Computed values

Crystal  Space group  Case  Functional  Remark  Result
SrPd₄O₈  R-3m, No. 166  -1.5% isotropic strain within the (0001) plane  r²SCAN  -  energy relative to the unstrained structure 4.495 meV/atom; ⟨σ_∥⟩ (tension positive) -3.273 GPa
BTe  Fmm2, No. 42  +3.38% shear deformation between [010] and [100]  rev-vdW-DF2  -  energy relative to the unstrained structure 1.232 meV/atom; stress in shear 0.554 GPa
Pb₃Sn₃S₄Se₂  P3m1, No. 156  -1% strain applied along the [11-20] axis  r2SCAN+SOC  doubtful: the cells may differ in a second way, such as a distortion that only some of them made, so their differences needn't come from the stated change  energy relative to the unstrained structure -0.182 meV/atom
Fe7Pd9  I4/mmm  +1% biaxial strain in the (110) plane, other dimensions held  SevenNet-l3i5 (machine-learned potential)  not the ground state; doubtful: it relaxed to a cell whose proportions differ from the given one's by over 8%  energy relative to the unstrained structure 3.635 meV/atom; ⟨σ_∥⟩ (tension positive) 4.094 GPa
CoPt  P-3m1, No. 164  +0.5% isotropic strain within the (0001) plane  SevenNet-l3i5 (machine-learned potential)  doubtful: it relaxed to a cell whose proportions differ from the given one's by over 8%  energy relative to the unstrained structure 1.196 meV/atom; ⟨σ_∥⟩ (tension positive) 2.678 GPa
2H delafossite CuAlO₂  -  uniaxial [11-20] strain of +2.4%, laterally clamped  rigid-ion Morse (force field)  -  energy relative to the unstrained structure 4.758 meV/atom; uniaxial stress (tension positive) 6.265 GPa
ScPtAuCu  Pmmm, No. 47  +1.5% isotropic strain within the (001) plane  SevenNet-0 (machine-learned potential)  -  energy relative to the unstrained structure 3.560 meV/atom; ⟨σ_∥⟩ (tension positive) 2.355 GPa
Te  P3121  +2.4% uniaxial strain along [0001]  TPSSh  -  energy relative to the unstrained structure 2.542 meV/atom; uniaxial stress (tension positive) 0.983 GPa
D022 TaPd₃  -  +1% isotropic strain within the (110) plane  EAM (force field)  -  energy relative to the unstrained structure 3.191 meV/atom; ⟨σ_∥⟩ (tension positive) 3.197 GPa
AgZnNbO4  I-4  -0.75% biaxial strain in the (001) plane  PET-OMat-S+D3(BJ) (machine-learned potential)  -  energy relative to the unstrained structure 0.157 meV/atom; ⟨σ_∥⟩ (tension positive) -0.193 GPa
Fe₂Pt₂Ni₃  Cmmm, No. 65  +0.5% strain applied along the [100] axis  PET-OMat-S (machine-learned potential)  -  energy relative to the unstrained structure 0.196 meV/atom; uniaxial stress (tension positive) 1.065 GPa
stannite Cu2ZnSiTe4  I-42m  +0.8% biaxial strain in the (001) plane  optB88-vdW  -  energy relative to the unstrained structure 0.723 meV/atom; ⟨σ_∥⟩ (tension positive) 0.510 GPa
CdHgZn₂Te₄  Cm, No. 8  +0.5% isotropic strain within the (001) plane  Stillinger-Weber (force field)  -  energy relative to the unstrained structure 0.351 meV/atom; ⟨σ_∥⟩ (tension positive) 0.358 GPa
rock-salt SnSe  Fm-3m, No. 225  +0.75% isotropic strain within the (111) plane  AM05  -  energy relative to the unstrained structure 0.805 meV/atom; ⟨σ_∥⟩ (tension positive) 0.598 GPa
rosiaite (PbSb₂O₆)  -  uniaxial [1-100] strain of +1.5%, laterally clamped  SevenNet-l3i5 (machine-learned potential)  -  energy relative to the unstrained structure 2.115 meV/atom; uniaxial stress (tension positive) 2.933 GPa
Ga₃Al₂N₄P  R3m, No. 160  +1.2% strain applied along the [0001] axis  PET-OMAD-S (machine-learned potential)  -  energy relative to the unstrained structure 1.620 meV/atom; uniaxial stress (tension positive) 3.424 GPa
GeSi2  P-3m1  -2.4% biaxial strain in the (0001) plane  GGA-PBEsol  -  energy relative to the unstrained structure 16.22 meV/atom; ⟨σ_∥⟩ (tension positive) -5.211 GPa
C₄H₉NO₄Se  Pc, No. 7  +1.6% isotropic strain within the (001) plane  PET-OMat-S+D3(BJ) (machine-learned potential)  -  energy relative to the unstrained structure 0.354 meV/atom; ⟨σ_∥⟩ (tension positive) 0.377 GPa
LaCo  P6₃/mmc, No. 194  +1% biaxial strain in (0001), no Poisson relaxation  MACE-MPA-0 (machine-learned potential)  -  energy relative to the unstrained structure 2.163 meV/atom; ⟨σ_∥⟩ (tension positive) 1.527 GPa
Ca3SiO  Imma  -1.5% biaxial strain in the (010) plane  MACE-MPA-0 (machine-learned potential)  -  energy relative to the unstrained structure 3.694 meV/atom; ⟨σ_∥⟩ (tension positive) -1.880 GPa
In₄Ga₂P₅As  P3m1, No. 156  uniaxial [1-100] strain of +4.5%, laterally clamped  r²SCAN  -  energy relative to the unstrained structure 17.76 meV/atom; uniaxial stress (tension positive) 5.073 GPa
ordered Ga₀.₆Al₀.₄As  I-4m2, No. 119  -1% isotropic strain within the (001) plane  GFN1-xTB (tight binding)  -  energy relative to the unstrained structure 1.168 meV/atom; ⟨σ_∥⟩ (tension positive) -0.834 GPa
lime (CaO)  -  -3.6% biaxial strain in (110), no Poisson relaxation  rigid-ion Morse (force field)  -  energy relative to the unstrained structure 35.02 meV/atom; ⟨σ_∥⟩ (tension positive) -12.64 GPa
BeHg₄Te₅  I-4, No. 82  +2.4% biaxial strain in (001), no Poisson relaxation  PET-OMat-S (machine-learned potential)  -  energy relative to the unstrained structure 8.657 meV/atom; ⟨σ_∥⟩ (tension positive) 1.643 GPa